Computed values

1. TiPd2Sb [P4/mmm, No. 123]: BLYP E_f -0.4 eV per atom
2. MgZn2O3 [Imm2, No. 44]: DFT-LDA (remark: doubtful: it includes the strain energy of another functional's geometry) E_f -2.1 eV per atom
3. CsClF6 [R-3m, No. 166]: revTPSS E_f -1.2 eV per atom
4. Cs2LiScCl6 [P-3m1, No. 164]: GGA-PBEsol E_f -2.2 eV per atom